Computed values

crystal & system & functional & remark & result \\
\hline
the 180° domain wall on (11-20) in wurtzite Al0.708Sc0.292N & the armchair inversion boundary, one random arrangement of 240 sites & r2SCAN on r2SCAN+rVV10 geometries & not checked against measurements & γ$_{DW}$ 225 mJ/m²; average barrier to domain-wall displacement by one step with the wall constrained to stay planar 179 mJ/m² \\
(010) 180° DW in polar Pca21-phase Hf$_{0.375}$Zr$_{0.625}$O$_2$ & with the tetragonal pattern kept and the polar layers in register, one random arrangement of 216 sites & LDA on r2SCAN+rVV10 geometries & not checked against measurements & γ$_{DW}$ 387 mJ/m²; mean barrier for the wall to move one step, held flat (with oxygen staying in its cation tetrahedron) 22 mJ/m² \\
the 180° domain wall on (10-10) in wurtzite Al0.167Ga0.833N & the zigzag inversion boundary IDB*, one random arrangement of 216 sites & r2SCAN+rVV10 & not checked against measurements & γ$_{DW}$ 333 mJ/m²; average barrier to domain-wall displacement by one step with the wall constrained to stay planar 559 mJ/m² \\
(110) 180° DW in polar Pca21-phase Hf$_{0.5}$Zr$_{0.5}$O$_2$ & with the tetragonal pattern reversed and the polar layers in register, cations ordered in planes that alternate along c & GGA-PBEsol & not checked against measurements & γ$_{DW}$ 159.8 mJ/m²; DW motion barrier for a uniform one-step displacement of the whole wall, O confined to its cation tetrahedron 558.5 mJ/m²; change of P across the DW, with O remaining inside its cation tetrahedron 108.8 μC cm⁻² \\
(10$\bar{1}$0)-plane 180° domain wall of wz-Al$_{0.546}$Sc$_{0.454}$N & the zigzag inversion boundary IDB*, one random arrangement of 216 sites & LDA on r2SCAN+rVV10 geometries & not checked against measurements & γ$_{DW}$ 171 mJ/m²; average barrier to domain-wall displacement by one step with the wall constrained to stay planar 188 mJ/m² \\
the 180° domain wall on (21-30) in wurtzite LiI & an IDB* with a kink every 2½ cells, whose step moves those kinks, at +3% biaxial strain across the polar axis & r2SCAN+rVV10 & not checked against measurements & γ$_{DW}$ 22.4 mJ/m²; activation energy per unit area for moving the entire domain wall one step 14.6 mJ/m²; zero-barrier field for rigid domain-wall motion at 0 K 11 MV/cm; polarization difference across the domain wall 39.7 μC cm⁻² \\
(21$\bar{3}$0)-plane 180° domain wall of wz-ZnO & an IDB* with a kink every 2½ cells, whose step moves those kinks, at +1% biaxial strain across the polar axis & r²SCAN & not checked against measurements & γ$_{DW}$ 176 mJ/m²; activation energy per unit area for moving the entire domain wall one step 75.7 mJ/m²; polarization difference across the domain wall 160.7 μC cm⁻² \\
(10$\bar{1}$0)-plane 180° domain wall of wz-AgI & the zigzag inversion boundary IDB* & GGA-PBEsol & not checked against measurements & γ$_{DW}$ 3.3 mJ/m²; activation energy per unit area for moving the entire domain wall one step 84.3 mJ/m²; polarization difference across the domain wall 44.3 μC cm⁻² \\
the 180° domain wall on (010) in polar orthorhombic (Pca21) Hf0.982Si0.018O2 & with the tetragonal pattern reversed and the polar layers in register, which is locally Pbca, one random arrangement of 168 sites & PBEsol on r2SCAN+rVV10 geometries & not checked against measurements & γ$_{DW}$ -27 mJ/m² \\
(010) 180° DW in polar Pca21-phase HfO$_2$ & with the tetragonal pattern reversed and the polar layers in register, which is locally Pbca, at -3% biaxial strain across the polar axis & r²SCAN & not checked against measurements & γ$_{DW}$ -91.5 mJ/m²; DW motion barrier for a uniform one-step displacement of the whole wall, O confined to its cation tetrahedron 470.5 mJ/m²; change of P across the DW, with O remaining inside its cation tetrahedron 124.2 μC cm⁻² \\
the 180° domain wall on (11-20) in wurtzite Al0.667Yb0.333N & the armchair inversion boundary, one random arrangement of 240 sites & HSE06 on r2SCAN+rVV10 geometries & not checked against measurements & γ$_{DW}$ 221 mJ/m² \\
(10$\bar{1}$0)-plane 180° domain wall of wz-Al$_{0.833}$Mg$_{0.083}$Si$_{0.083}$N & the zigzag inversion boundary IDB*, one random arrangement of 216 sites & r2SCAN on r2SCAN+rVV10 geometries & not checked against measurements & γ$_{DW}$ 253 mJ/m²; average barrier to domain-wall displacement by one step with the wall constrained to stay planar 534 mJ/m² \\
(11$\bar{2}$0)-plane 180° domain wall of wz-Zn$_{0.917}$Mg$_{0.083}$O & the armchair inversion boundary, one random arrangement of 240 sites & r2SCAN+rVV10 & not checked against measurements & γ$_{DW}$ 209 mJ/m²; average barrier to domain-wall displacement by one step with the wall constrained to stay planar 131 mJ/m² \\
(010) 180° DW in polar Pca21-phase ZrO$_2$ & with the tetragonal pattern kept and the polar layers in register, at +2% biaxial strain across the polar axis & r2SCAN+rVV10 & not checked against measurements & γ$_{DW}$ 241.3 mJ/m²; DW motion barrier for a uniform one-step displacement of the whole wall, O confined to its cation tetrahedron 21.4 mJ/m²; threshold electric field for barrierless motion of the entire domain wall at 0 K (O stays in its cation tetrahedron) 1.8 MV/cm; change of P across the DW, with O remaining inside its cation tetrahedron 91.0 μC cm⁻²; domain-wall expansion (wall-normal) 9 pm \\
(10$\bar{1}$0)-plane 180° domain wall of wz-Al$_{0.417}$In$_{0.583}$N & the zigzag inversion boundary IDB*, one random arrangement of 216 sites & LDA on r2SCAN+rVV10 geometries & not checked against measurements & γ$_{DW}$ 255 mJ/m² \\
(31$\bar{4}$0)-plane 180° domain wall of wz-InN & an IDB* with a kink every 3½ cells, whose step moves those kinks, at -4% biaxial strain across the polar axis & r²SCAN & not checked against measurements; one structure has almost no gap & γ$_{DW}$ 285.5 mJ/m²; activation energy per unit area for moving the entire domain wall one step 155.4 mJ/m² \\
(11$\bar{2}$0)-plane 180° domain wall of wz-MgS & the armchair inversion boundary, at -3% biaxial strain across the polar axis & GGA-PBEsol & not checked against measurements & γ$_{DW}$ 121.2 mJ/m²; activation energy per unit area for moving the entire domain wall one step 134.3 mJ/m²; polarization difference across the domain wall 122.0 μC cm⁻² \\
(10$\bar{1}$0)-plane 180° domain wall of wz-Zn$_{0.750}$Be$_{0.250}$O & the zigzag inversion boundary IDB*, one random arrangement of 216 sites & r2SCAN+rVV10 & not checked against measurements & γ$_{DW}$ 179 mJ/m²; average barrier to domain-wall displacement by one step with the wall constrained to stay planar 278 mJ/m² \\
(10$\bar{1}$0)-plane 180° domain wall of wz-Al$_{0.083}$Ga$_{0.917}$N & the zigzag inversion boundary IDB*, one random arrangement of 216 sites & r2SCAN on r2SCAN+rVV10 geometries & not checked against measurements & γ$_{DW}$ 327 mJ/m²; average barrier to domain-wall displacement by one step with the wall constrained to stay planar 571 mJ/m² \\
(21$\bar{3}$0)-plane 180° domain wall of wz-Al$_{0.417}$Ga$_{0.583}$N & an IDB* with a kink every 2½ cells, whose step moves those kinks, one random arrangement of 216 sites & PBEsol on r2SCAN+rVV10 geometries & not checked against measurements & γ$_{DW}$ 345 mJ/m² \\
(21$\bar{3}$0)-plane 180° domain wall of wz-Al$_{0.750}$Ga$_{0.250}$N & an IDB* with a kink every 2½ cells, whose step moves those kinks, one random arrangement of 216 sites & r2SCAN on r2SCAN+rVV10 geometries & not checked against measurements & γ$_{DW}$ 305 mJ/m² \\
(11$\bar{2}$0)-plane 180° domain wall of wz-BN & the armchair inversion boundary, at -4% biaxial strain across the polar axis & LDA on r2SCAN+rVV10 geometries & not checked against measurements & γ$_{DW}$ 1192.7 mJ/m²; activation energy per unit area for moving the entire domain wall one step 1115.6 mJ/m² \\
(21$\bar{3}$0)-plane 180° domain wall of wz-AlN & an IDB* with a kink every 2½ cells, whose step moves those kinks, at -3% biaxial strain across the polar axis & LDA on r2SCAN+rVV10 geometries & not checked against measurements & γ$_{DW}$ 351.1 mJ/m²; activation energy per unit area for moving the entire domain wall one step 269.4 mJ/m² \\
(11$\bar{2}$0)-plane 180° domain wall of wz-Al$_{0.833}$Sc$_{0.167}$N & the armchair inversion boundary, one random arrangement of 240 sites & HSE06 on r2SCAN+rVV10 geometries & not checked against measurements & γ$_{DW}$ 248 mJ/m²; average barrier to domain-wall displacement by one step with the wall constrained to stay planar 246 mJ/m² \\
(10$\bar{1}$0)-plane 180° domain wall of wz-Al$_{0.833}$Mg$_{0.083}$Hf$_{0.083}$N & the zigzag inversion boundary IDB*, one random arrangement of 216 sites & PBEsol on r2SCAN+rVV10 geometries & not checked against measurements & γ$_{DW}$ 206 mJ/m² \\
(010) 180° DW in polar Pca21-phase Hf$_{0.125}$Zr$_{0.875}$O$_2$ & with the tetragonal pattern reversed and the polar layers in register, which is locally Pbca, one random arrangement of 168 sites & LDA on r2SCAN+rVV10 geometries & not checked against measurements & γ$_{DW}$ -25 mJ/m²; mean barrier for the wall to move one step, held flat (with oxygen staying in its cation tetrahedron) 499 mJ/m² \\
the 180° domain wall on (010) in polar orthorhombic (Pca21) Hf0.944Ce0.056O2 & with the tetragonal pattern kept and the polar layers in register, one random arrangement of 216 sites & LDA on r2SCAN+rVV10 geometries & not checked against measurements & γ$_{DW}$ 428 mJ/m²; mean barrier for the wall to move one step, held flat (with oxygen staying in its cation tetrahedron) 55 mJ/m² \\
(11$\bar{2}$0)-plane 180° domain wall of wz-CuI & the armchair inversion boundary & r2SCAN+rVV10 & not checked against measurements; a lower form on the path isn't counted & γ$_{DW}$ 17.6 mJ/m²; activation energy per unit area for moving the entire domain wall one step 61.0 mJ/m²; zero-barrier field for rigid domain-wall motion at 0 K 26 MV/cm \\
the 180° domain wall on (010) in polar orthorhombic (Pca21) Zr0.929Si0.071O2 & with the tetragonal pattern reversed and the polar layers in register, which is locally Pbca, one random arrangement of 168 sites & LDA on r2SCAN+rVV10 geometries & not checked against measurements & γ$_{DW}$ 12 mJ/m² \\
the 180° domain wall on (11-20) in wurtzite Al0.083Ga0.917N & the armchair inversion boundary, one random arrangement of 240 sites & PBEsol on r2SCAN+rVV10 geometries & not checked against measurements & γ$_{DW}$ 362 mJ/m²; average barrier to domain-wall displacement by one step with the wall constrained to stay planar 306 mJ/m² \\
(11$\bar{2}$0)-plane 180° domain wall of wz-Al$_{0.917}$Sc$_{0.042}$Y$_{0.042}$N & the armchair inversion boundary, one random arrangement of 240 sites & HSE06 on r2SCAN+rVV10 geometries & not checked against measurements & γ$_{DW}$ 242 mJ/m²; average barrier to domain-wall displacement by one step with the wall constrained to stay planar 276 mJ/m² \\
(21$\bar{3}$0)-plane 180° domain wall of wz-GaN & an IDB* with a kink every 2½ cells, whose step moves those kinks, at -4% biaxial strain across the polar axis & GGA-PBEsol & not checked against measurements & γ$_{DW}$ 456.2 mJ/m²; activation energy per unit area for moving the entire domain wall one step 285.7 mJ/m²; polarization difference across the domain wall 303.2 μC cm⁻² \\